Calculated properties

β-ZrF4(100) with one ZrF4 adunit, reaction Zr* + F* + SiCl4(g) → ZrCl* + SiFCl3(g) at the added Zr atom (originally bonded to 6 F), 1.54 nm² supercell by HSE06-D3(BJ)//r2SCAN+rVV10 (remark: not checked against measurements) -> ligand uptake energy (negative = exothermic) -0.23 eV
methylated silica glass (SiCOH) with three Si atoms for every two methyl groups (simulation cell Si27C18O45H54), reaction Si-O + HF → Si-F + H-O of one molecule with one Si-O bond, one bond selected for low E_TS, r = 1.63 Å, θ(Si–O–Si) = 134°, nearest neighbors of attacked Si: 3 O and 1 C, of leaving O: 2 Si by r2SCAN+rVV10 (remark: the glass is a bond-switching model) -> zero-point shift in the energy of the molecular precursor state at the bond (free gas and empty glass as reference) 0.08 eV, change in zero-point energy on reaction (from the free molecule and the empty glass) 0.09 eV
H transfer to the surface (H2O* → OH* + H*) on the Al-terminated RuAl(100) slab with a preadsorbed O layer of 20.5 atoms nm⁻², supercell area of 1.07 nm² by r2SCAN+rVV10//rev-vdW-DF2 (remark: the same calculation in rev-vdW-DF2 missed its lab check on clean surfaces' barriers; the layer has a lower arrangement that the search missed; the barrier may be too high, as the path starts above the reactants' lowest state; the surface itself rearranges; the layer rearranges into a higher form than its reference, and a lower one may exist; may include a further rebuilding of the surface) -> transition-state energy relative to the gas-phase reactant 0.77 eV, change in apparent activation energy relative to the clean surface, both measured from the gas phase 1.04 eV
an isolated pair of neutral Al and Sn atoms, lowest electronic state found, head-on collision, by centre-of-mass energy by scalar-relativistic ωB97M-V (remark: not checked against measurements) -> r_min(E = 1000 eV) 0.536 Å
Si-substituted Hf0.5Zr0.5O2 with the tetragonal P42/nmc structure and an Si cation fraction of 6.25%, Hf15Zr15Si2O64 SQS supercell, one configuration, matched to the polar phase's (111) plane at -1% biaxial strain, own lowest-energy orientation by HSE06 on r2SCAN+rVV10 geometries (remark: not checked against measurements; the tetragonal cell is distorted, and is tetragonal only on average) -> highest occupied state relative to that of the polar Pca2_1 film (anion alignment) -0.12 eV, CBM position referenced to the CBM of the polar Pca21 film, using anion alignment 0.03 eV
O/NiAl(110) with 26.0 O atoms nm⁻² adsorbed on the originally clean surface, reaction O(g) → O(surface), 0.92 nm² supercell by RPBE//r2SCAN+rVV10 (remark: r2SCAN+rVV10 missed its lab check; a rebuilt layer, which a real surface needn't reach) -> avg. reaction energy, zero to current coverage -6.27 eV
an isolated pair of neutral S and Au atoms, lowest electronic state found, classical scattering by the repulsive part of the potential, by centre-of-mass energy by scalar-relativistic LDA (remark: not checked against measurements) -> elastic momentum-transfer cross section Q_m at 100 eV 4.02 Å², elastic momentum-transfer cross section Q_m at 300 eV 2.58 Å², elastic momentum-transfer cross section Q_m at 1000 eV 1.41 Å², elastic momentum-transfer cross section Q_m at 3000 eV 0.720 Å²
clean TiN(100), reaction [C4H9S]* + Mo(PhEt)2 → [C4H9S]Mo(PhEt)* + PhEt (Mo(PhEt)2 = bis(ethylbenzene)molybdenum) at a full inhibitor layer of butanethiol (bound by BuSH → C4H9S* + ½ H2; 5.6 per nm²), less one molecule per cell,, lateral cell area 1.78 nm², under 10 Pa of gas by transition-state theory on optB88-vdW//r2SCAN+rVV10 (remark: not checked against measurements; a structure isn't fully relaxed; from a constrained structure, not a true saddle; the reference layer relaxed to a lower form; with estimated vibrations) -> lg of the reactive collision probability at the surface at 250 °C -30.9